[ωB97M-V//ωB97X-D3(BJ)] loss of H₂O from gas-phase SnCl₂(OH₂)⁺ to form SnCl₂⁺ (remark: not checked against measurements): dissociation energy at 0 K = 1.48 eV